First-principles data

crystal  symmetry  functional  result
Ba₂Rh₂Si  C2/c, monoclinic  r2SCAN meta-GGA  mean Bader basin volume (Ba) 27.0 Å³; mean Bader basin volume (Rh) 25.9 Å³; mean Bader basin volume (Si) 19.2 Å³
Zr(IO₃)₄  P4/n, tetragonal  r2SCAN+rVV10  mean Bader basin volume (Zr) 9.7 Å³; mean Bader basin volume (I) 16.2 Å³; mean Bader basin volume (O) 14.6 Å³